{"formula": "H₂CuSO₅", "sg": "P1̄", "xc": "LDA+U", "remark": "doubtful", "mean electron mass [m_e]": 5.77}
{"formula": "MoSeTe", "sg": "R3m", "xc": "optB88-vdW", "mean electron mass [m_e]": 0.51}